DFT results

We ran PBEsol + transition-state theory with r²SCAN vibrations on the Al atom adsorbed on the mixed Al–Rh termination of CsCl-type RhAl(211) (without surface reconstruction) (remark: the same calculation in r2SCAN missed its lab check on pure metals' adatoms; this ideal face wouldn't be stable in equilibrium) and found that its log10 D of the defect itself, not weighted by its concentration, in cm²/s at 300 °C across [01-1] is -14.2. We ran PBEsol + transition-state theory with r²SCAN vibrations on the Al vacancy on Ca-terminated C15 Al2Ca(100) (ideal cut, lowest-energy termination) (remark: the same calculation in r2SCAN missed its lab check on pure metals' adatoms; its lowest form is Ca vacancy plus Ca on Al's site; this ideal face wouldn't be stable in equilibrium) and found that its log10 of the defect diffusion coefficient in cm²/s at 300 °C along the slower of two orthogonal surface directions is -16.6, its log10 of the surface mass-transport diffusivity δD (cm³/s) at 100 °C along the slower of two perpendicular surface axes of the stoichiometric crystal is -37.7, its log10 of the surface mass-transport diffusivity δD (cm³/s) at 300 °C along the slower of two perpendicular surface axes of the stoichiometric crystal is -27.8 and its log10 of the surface mass-transport diffusivity δD (cm³/s) at 400 °C along the slower of two perpendicular surface axes of the stoichiometric crystal is -25.1. When the Al adatom on Al-terminated D513 Ni2Al3(10-10) (bulk-terminated, minimum-surface-energy termination) is calculated with RPBE + transition-state theory with r²SCAN vibrations (remark: the same calculation in r2SCAN missed its lab check on pure metals' adatoms), the base-10 logarithm of the defect diffusion coefficient (cm²/s) parallel to [010] at 300 °C is -7.8. We ran r²SCAN + transition-state theory with r²SCAN vibrations on a native Al interstitial in Os2Al3 [I4/mmm, no. 139] (remark: this method missed its lab check on diffusion in compounds; the barrier is too low for transition-state theory; uses lower magnetic states in which it wasn't relaxed) and found that its log10 D_defect (cm²/s) at 300 °C, in-plane (⊥ c) is -3.4. When the Si vacancy on Ni/Si-terminated δ-Ni2Si(001) (ideal cut, lowest-energy termination) is calculated with r²SCAN + transition-state theory with r²SCAN vibrations (remark: this method missed its lab check on pure metals' adatoms; its lowest form is Si vacancy plus Ni vacancy plus Ni adatom; a lower form of the defect may exist; may not be converged with the cell's size; this ideal face wouldn't be stable in equilibrium), the base-10 logarithm of the defect diffusion coefficient (cm²/s) parallel to [010] at 300 °C is -9.5. We ran RPBE + transition-state theory with r²SCAN vibrations on Cu-Al divacancy in copper dialuminide (CuAl2) [I4/mcm, no. 140] (remark: the same calculation in r2SCAN missed its lab check on diffusion in compounds; a lower path may exist) and found that its log10 D_defect (cm²/s) at 300 °C, in-plane (⊥ c) is -8.4. When the Si adatom on Mo/Si-terminated A15 Mo3Si(211) (bulk-terminated, minimum-surface-energy termination) is calculated with PBEsol + transition-state theory with r²SCAN vibrations (remark: the same calculation in r2SCAN missed its lab check on pure metals' adatoms; a lower path may exist; this ideal face wouldn't be stable in equilibrium), the base-10 logarithm of the defect diffusion coefficient (cm²/s) parallel to [01-1] at 300 °C is -15.0. When an adatom of silicon on the Si-terminated (10-11) facet of NbSi2 (C40) (most stable rearrangement of the surface atoms found with 1×1 periodicity) is calculated with r²SCAN + transition-state theory with r²SCAN vibrations (remark: this method missed its lab check on pure metals' adatoms; a lower path may exist; this form of the face wouldn't be stable in equilibrium), the log10 D of the defect itself, not weighted by its concentration, in cm²/s at 300 °C across [010] is -7.5. We ran RPBE + transition-state theory with r²SCAN vibrations on the aluminum vacancy on the Al/Sc-terminated (211) surface of Cu3Au-type Al3Sc (bulk-terminated, minimum-surface-energy termination) (remark: the same calculation in r2SCAN missed its lab check on pure metals' adatoms; a lower path may exist) and found that its log10 D of the defect itself, not weighted by its concentration, in cm²/s at 300 °C across [01-1] is -19.2, its log₁₀ δD (surface mass transport, cm³/s, 100 °C, across [01-1], stoichiometric) is -46.8, its log₁₀ δD (surface mass transport, cm³/s, 300 °C, across [01-1], stoichiometric) is -33.2 and its log₁₀ δD (surface mass transport, cm³/s, 400 °C, across [01-1], stoichiometric) is -29.4. When Zr on Al's site paired with one Al vacancy in Al3Zr [Pm-3m] is calculated with r²SCAN + transition-state theory with r²SCAN vibrations (remark: this method missed its lab check on diffusion in compounds), the log10 of the defect diffusion coefficient in cm²/s at 300 °C is -12.2. When Cu on Al's site paired with one Al vacancy in Cu2Al3 [P-3m1, no. 164] is calculated with PBEsol + transition-state theory with r²SCAN vibrations (remark: the same calculation in r2SCAN missed its lab check on diffusion in compounds; its lowest form is Cu vacancy plus 2 × Cu on Al's site; a lower path may exist), the log10 D_defect (cm²/s) at 300 °C, in-plane (⊥ c) is -13.6. When the Al adatom on Al/Hf-terminated CrB-type HfAl(001) (ideal cut) is calculated with PBEsol + transition-state theory with r²SCAN vibrations (remark: the same calculation in r2SCAN missed its lab check on pure metals' adatoms; this ideal face wouldn't be stable in equilibrium), the base-10 logarithm of the defect diffusion coefficient (cm²/s) parallel to [100] at 300 °C is -5.9. We ran r²SCAN + transition-state theory with r²SCAN vibrations on the V adatom on (101)-oriented D022 Al3V with an outermost layer of Al (bulk-terminated, minimum-surface-energy termination) (remark: this method missed its lab check on pure metals' adatoms; its lowest form is V on Al's site plus Al adatom; a lower path may exist; uses lower magnetic states in which it wasn't relaxed; this ideal face wouldn't be stable in equilibrium) and found that its log10 D of the defect itself, not weighted by its concentration, in cm²/s at 300 °C across [010] is -22.0, its log₁₀ δD (surface mass transport, cm³/s, 100 °C, across [010], stoichiometric) is -44.1, its log₁₀ δD (surface mass transport, cm³/s, 300 °C, across [010], stoichiometric) is -31.8 and its log₁₀ δD (surface mass transport, cm³/s, 400 °C, across [010], stoichiometric) is -28.4. When the surface vacancy on fcc Cu(331) (without surface reconstruction) is calculated with PBEsol + transition-state theory with r²SCAN vibrations (remark: the same calculation in r2SCAN missed its lab check on pure metals' adatoms), the base-10 logarithm of the defect diffusion coefficient (cm²/s) parallel to [-110] at 300 °C is -8.0, the decimal logarithm of the thickness-weighted surface mass diffusivity δD in cm³/s at 100 °C, [-110] direction is -23.1, the decimal logarithm of the thickness-weighted surface mass diffusivity δD in cm³/s at 300 °C, [-110] direction is -18.7 and the decimal logarithm of the thickness-weighted surface mass diffusivity δD in cm³/s at 400 °C, [-110] direction is -17.4. We ran RPBE + transition-state theory with r²SCAN vibrations on the Si adatom on Ir/Si-terminated MnP-type IrSi(010) (ideal cut) (remark: the same calculation in r2SCAN missed its lab check on pure metals' adatoms; the perfect crystal would probably distort at 0 K; this ideal face wouldn't be stable in equilibrium; the crystal distorts easily, so it may depend on the cell) and found that its base-10 logarithm of the defect diffusion coefficient (cm²/s) parallel to [100] at 300 °C is -9.0. When a native Si interstitial in cobalt disilicide (CoSi2) [Fm-3m, no. 225] is calculated with r²SCAN + transition-state theory with r²SCAN vibrations (remark: this method missed its lab check on diffusion in compounds; its lowest form is Si on Co's site plus Co interstitial; the vibrations may not be converged with the k-points), the log10 of the defect diffusion coefficient in cm²/s at 300 °C is -25.6. When the Si adatom on Si/Ti-terminated C49 TiSi2(001) (ideal cut) is calculated with r²SCAN + transition-state theory with r²SCAN vibrations (remark: this method missed its lab check on pure metals' adatoms; this ideal face wouldn't be stable in equilibrium), the log10 D of the defect itself, not weighted by its concentration, in cm²/s at 300 °C across [100] is -15.3. When the Al adatom on Li-terminated L12 Al3Li(100) (top atoms shifted to the lowest form found in the cut's own cell) is calculated with PBEsol + transition-state theory with r²SCAN vibrations (remark: the same calculation in r2SCAN missed its lab check on pure metals' adatoms; its lowest form is Al on Li's site plus Li adatom; may not be converged with the cell's size; this form of the face wouldn't be stable in equilibrium), the log10 of the defect diffusivity in cm²/s at 300 °C is -3.2, the log10 of the surface diffusion coefficient for mass transport times layer thickness, δD_s in cm³/s, at 100 °C for the stoichiometric crystal is -14.6, the log10 of the surface diffusion coefficient for mass transport times layer thickness, δD_s in cm³/s, at 300 °C for the stoichiometric crystal is -12.3 and the log10 of the surface diffusion coefficient for mass transport times layer thickness, δD_s in cm³/s, at 400 °C for the stoichiometric crystal is -11.7. We ran r²SCAN + transition-state theory with r²SCAN vibrations on the Ru adatom on Ru/Si-terminated Pnma Ru2Si(010) (without surface reconstruction) (remark: this method missed its lab check on pure metals' adatoms; its lowest form is Ru on Si's site plus Si adatom; may include the magnetism of the slab's underside; uses lower magnetic states in which it wasn't relaxed; this ideal face wouldn't be stable in equilibrium) and found that its base-10 logarithm of the defect diffusion coefficient (cm²/s) parallel to [100] at 300 °C is -8.2, its lg(δD) for surface mass transport parallel to [100], δD in cm³/s, T = 100 °C, stoichiometric crystal is -36.4, its lg(δD) for surface mass transport parallel to [100], δD in cm³/s, T = 300 °C, stoichiometric crystal is -27.3 and its lg(δD) for surface mass transport parallel to [100], δD in cm³/s, T = 400 °C, stoichiometric crystal is -24.8. When a vacant Al site in platinum dialuminide (PtAl2) [Fm-3m, no. 225] is calculated with RPBE + transition-state theory with r²SCAN vibrations (remark: the same calculation in r2SCAN missed its lab check on diffusion in compounds), the log10 of the defect diffusion coefficient in cm²/s at 300 °C is -9.6. We ran r²SCAN + transition-state theory with r²SCAN vibrations on Ca-Si divacancy in calcium disilicide (CaSi2) [R-3m, no. 166] (remark: this method missed its lab check on diffusion in compounds; a lower path may exist; uses lower magnetic states in which it wasn't relaxed) and found that its log10 D_d ∥ c (defect diffusivity in cm²/s, T = 300 °C) is -27.1. We ran r²SCAN + transition-state theory with r²SCAN vibrations on Al on Mo's site paired with one Mo vacancy in Al5Mo [R-3c, no. 167] (remark: this method missed its lab check on diffusion in compounds; uses lower magnetic states in which it wasn't relaxed) and found that its log10 D_defect (cm²/s) at 300 °C, in-plane (⊥ c) is -35.3. When a vacant Cu site in Cu3Al [Pmmn, no. 59] (axes labelled so that a is shorter than b) is calculated with PBEsol + transition-state theory with r²SCAN vibrations (remark: the same calculation in r2SCAN missed its lab check on diffusion in compounds), the log10 D_d ∥ c (defect diffusivity in cm²/s, T = 300 °C) is -9.9. We ran PBEsol + transition-state theory with r²SCAN vibrations on a single vacancy in elemental rhodium (Rh) [Fm-3m, no. 225] (remark: the same calculation in r2SCAN missed its lab check on diffusion in compounds, but not in pure metals) and found that its log10 of the defect diffusion coefficient in cm²/s at 300 °C is -18.5.